| Compound | Symmetry | System | Theory | Remark | Result |
|---|---|---|---|---|---|
| cubic carbon | No. 227 | substitutional nitrogen next to interstitial hydrogen, charge +1, spin 1/2, about C3v symmetry, nucleus: C with 4 C at 1.53 to 1.56 Å, 2.53 Å from the atom with the most spin, mean of 6 alike | r2SCAN on HSE06 geometries | - | net spin on the atom (in its Voronoi cell) 0.006 electrons |
| reaction Ti(N(CH3)2)3Cp(g) + 2 SiH2I2(g) → TiSi2(s) + CpH(g) + 3 CH3NCH2(g) + H2(g) + 4 HI(g) | - | - | rev-vdW-DF2 | this method missed its lab check, putting depositions too far uphill | electronic reaction energy 6.55 eV; reaction free energy with each gas at 1 bar (200 °C) 1.90 eV; reaction free energy with each gas at 1 bar (300 °C) 1.07 eV; reaction free energy with each gas at 1 bar (400 °C) 0.24 eV |